Calculated properties

Crystal; Case; Theory; Remark; Result
isolated neutral Pd–Sn atom pair; lowest-energy electronic solution found, head-on encounter, energy as ECM; scalar-relativistic r²SCAN; not checked against measurements; "distance of closest approach r0 at E = 1000 eV 0.712 Å; distance of closest approach r0 at E = 3000 eV 0.515 Å"
Mo(110)-(2×1) with 0.5 ML of O in threefold hollow sites; C atom (bonded to 2 H, O and C) of intact adsorbed BuOH, areal coverage of 0.89 per square nanometer; PBEsol ΔSCF on r²SCAN+rVV10 geometries; not checked against measurements; core-level C 1s binding-energy shift (relative to C bonded to 2 H, O and C in gaseous BuOH, after adding the adsorbate-free surface's work function) -0.46 eV